DFT results

| Crystal | Space group | System | Theory | Result | observed |
|---|---|---|---|---|---|
| CaPdH6 | R-3m | - | r²SCAN | lowest optical phonon at the zone centre (negative if imaginary) 101.3 cm⁻¹ | - |
| ZrSi5C6 | R3 | - | PET-OMAD-S (machine-learned potential) | lowest optical phonon at the zone centre (negative if imaginary) 146.9 cm⁻¹ | - |
| In2GaAlAs4 | Cm | - | r²SCAN | lowest optical phonon at the zone centre (negative if imaginary) 51.44 cm⁻¹ | - |
| Rh2AuGe | P4/mmm | on the lattice of Rh2CuGe | r²SCAN | lowest optical phonon at the zone centre (negative if imaginary) 38.26 cm⁻¹ | - |
| Ba4P2O | Cmce | +0.5% biaxial strain in the (001) plane | GGA-PBEsol | lowest optical phonon at the zone centre (negative if imaginary) -46.40 cm⁻¹ | - |
| Li2Ga2S3Se | C2 | - | r²SCAN | lowest optical phonon at the zone centre (negative if imaginary) 99.39 cm⁻¹ | - |
| SiC | Imm2 | +0.8% biaxial strain in the (100) plane | GGA-PBEsol | lowest optical phonon at the zone centre (negative if imaginary) 248.1 cm⁻¹; mean lattice thermal conductivity at 300 K 190.3 W/(m K); mean lattice thermal conductivity at 300 K with a single isotope of each element 206.0 W/(m K) | unstrained SiC (4H, P63mc): thermal conductivity = 4.9 W/(cm K), or 490 W/(m K) (300 K) |
| VSiO2 | R-3m | - | r²SCAN | lowest optical phonon at the zone centre (negative if imaginary) 215.9 cm⁻¹ | - |
| LaPtAl4Ge2 | R-3m | on the lattice of LaNiAl4Ge2 | SevenNet-l3i5 (machine-learned potential) | lowest optical phonon at the zone centre (negative if imaginary) 54.83 cm⁻¹ | - |
| ScCdPt2In2 | P-4m2 | - | GGA-PBEsol | lowest optical phonon at the zone centre (negative if imaginary) 74.12 cm⁻¹ | - |
| fluorite-type PtIn2 | - | +1.5% uniaxial strain along [110] | GGA-PBEsol | lowest optical phonon at the zone centre (negative if imaginary) 134.5 cm⁻¹ | - |
| TiNb5 | Cmmm | - | HSE03 | lowest optical phonon at the zone centre (negative if imaginary) 60.07 cm⁻¹ | - |
| half-Heusler ZrCoAs | - | - | HSE | lowest optical phonon at the zone centre (negative if imaginary) 227.7 cm⁻¹ | - |
| LaAuZn | P-6m2 | - | r²SCAN | lowest optical phonon at the zone centre (negative if imaginary) 87.91 cm⁻¹ | - |
| SrAl4O7 | C2/c | +2% uniaxial strain along [010] | GGA-PBEsol | lowest optical phonon at the zone centre (negative if imaginary) 97.30 cm⁻¹; mean electronic relative permittivity 2.841; long-wavelength refractive index (mean over directions) 1.685 | unstrained SrAl4O7 (C2/c): refractive index = 1.64 (at 589 nm, greatest principal value) |
| TaNb5In2 | I4/mmm | - | HSE | lowest optical phonon at the zone centre (negative if imaginary) 86.20 cm⁻¹ | - |